Simulation summary

NpNi2Si2 (space group I4/mmm), +2.25% biaxial strain in (110), no Poisson relaxation / PBEsol+SOC / N(E) within ~0.4 eV of E_F 1.541 states/eV per atom / largest local spin magnetic moment μ_spin 3.074 Bohr magnetons / magnitude of the largest atomic orbital magnetic moment 3.335 Bohr magnetons
CsCrTeO6 (space group P312), 5 GPa / r2SCAN meta-GGA / magnetization M 0.1 μB per atom
C10H9ClN2O (space group P-1) / MS-B86bl (remark: doubtful: it includes the strain energy of another functional's geometry) / ΔH_f -0.1 eV atom⁻¹
Au2NiSn (space group P4/nmm) / GGA-PBEsol / N(E) within ~0.2 eV of E_F 0.549 states/eV per atom / G_H 13.40 GPa / VRH Young's modulus 39.01 GPa / C11 178.2 GPa / C12 137.0 GPa / C13 132.8 GPa